{"formula": "Si2N2O", "sg": "Cmc21", "case": "sinoite structure, axes c < b < a, in tension along [100], other stresses relaxed", "xc": "DFT (r2SCAN)", "remark": "past the first instability in r2SCAN", "shortest Si-N distance (among the unstrained crystal's neighbours, at the highest stress) [Å]": 1.73, "longest Si-N distance (among the unstrained crystal's neighbours, at the highest stress) [Å]": 1.99, "shortest Si-O distance (among the unstrained crystal's neighbours, at the highest stress) [Å]": 1.88, "longest Si-O distance (among the unstrained crystal's neighbours, at the highest stress) [Å]": 1.88}